CH₂ on I/Mo(110) at an I precoverage of 6.2 atoms/nm² (1.12 nm² surface supercell) was studied in rev-vdW-DF2, where its d_min(C–Mo), adsorbate C to surface Mo equals 2.19 Å, its d_min(H–Mo), adsorbate H to surface Mo equals 1.97 Å and its largest C-H bond length inside the adsorbate equals 1.17 Å.